Calculated properties

Al3P2As (space group I-4m2), under 1 GPa pressure
functional: HSE06
calculated band gap: 2.16 eV

Pb3ZnSe4 (space group I-42m)
functional: HSE06
calculated band gap: 1.23 eV

CoPtGe2Si2 (space group R-3m), lattice fixed to that of CoNiGe2Si2
functional: HSE06
calculated band gap: 0.00 eV

CsNaS (space group P42/mmc)
functional: M08-SO
calculated band gap: 3.33 eV

Rb2TeO2F4 (space group I4/m), -0.8% uniaxial strain along [001]
functional: MS-PBEl
calculated band gap: 3.68 eV

Ti3Mo3Ge2Si (space group P-62m)
functional: HSE12s
calculated band gap: 0.00 eV

Sc2InAlN4 (space group P2/m)
functional: WC
calculated band gap: 1.38 eV

NaLuPo2 (space group R-3m), +2.4% uniaxial strain along [11-20], other dimensions held
functional: DD-PBE0
calculated band gap: 1.73 eV

Sc3Ag2Zn (space group P4/mmm), on the lattice of Sc3Ni2Zn
functional: HSE06
calculated band gap: 0.00 eV

Al2InP3 (space group P6322), -1.2% biaxial strain in the (10-10) plane
functional: HSE06
calculated band gap: 0.00 eV

Mg2ZnO3 (space group Cc)
functional: AM05
calculated band gap: 2.48 eV

Sn3Ge3Se2Te4 (space group Cm), under 1.5 GPa pressure
functional: rVV10
calculated band gap: 0.37 eV